{"compound": "α-cristobalite SiO₂(101) with a surface OCH₃ density of 4.9 nm⁻²", "system": "etch step (*O)3Si(OCH3) + HF(g) + NH3(g) → (*O)3SiF + CH3OH(g) + NH3(g) (HF replacing OCH3, with NH3 as the proton's relay), lateral cell size: 1.63 nm²", "method": "r2SCAN+rVV10", "Δμ⊥ per cell (outward positive, post-step minus pre-step surface, any gas product gone) [e Å]": -0.15}